First-principles data

According to r2SCAN meta-GGA, the (100) facet of Au3 Ba1 Ge1 (#129) (a half-occupied layer of Au termination above BaAuGe) has an isotropic surface stress f (tensile positive) of 0.6 N/m.

According to r2SCAN meta-GGA, the (101) surface of Ce2O2Te (I4/mmm) (ending in half a plane of Te over O) has an isotropic surface stress f (tensile positive) of 0.2 N/m.

At the r²SCAN+rVV10 level, the (010) facet of C8H7CoN3O2S2 (#2) (H (out of HN) termination above H, S, a half-occupied layer of C, H (out of CH2), CHO (out of C3HO), 2 C (out of C3HO), N, CH (out of CH2), a half-occupied layer of C, H, N (out of HN) and CS) shows an isotropic surface stress f (tensile positive) of 0.1 N/m.

According to r2SCAN meta-GGA, the (110) facet of Ag1 Au1 Zn2 (#225) (Ag1 Au1 Zn2 termination above Ag1 Au1 Zn2) has an isotropic surface stress f (tensile positive) of 2.6 N/m.

According to r2SCAN meta-GGA, the (101) surface of Ni5Ge3 (C2/c) (ending in NiGe over Ni3Ge) has an isotropic surface stress f (tensile positive) of 2.7 N/m.

According to r2SCAN meta-GGA, the (001) facet of La3 Ni1 (#62) (Ni termination above La) has an isotropic surface stress f (tensile positive) of -0.3 N/m.

According to r2SCAN meta-GGA, the (10-10) facet of H7 Mg3 Mn1 (#194) (Mg2H3 termination above 4 H) has an isotropic surface stress f (tensile positive) of 1.0 N/m.

At the r2SCAN meta-GGA level, the (100) surface of ScPd2Sn2 (Pmmn) (ending in ScPd2Sn2 over ScPd2Sn2) shows an isotropic surface stress f (tensile positive) of 1.9 N/m.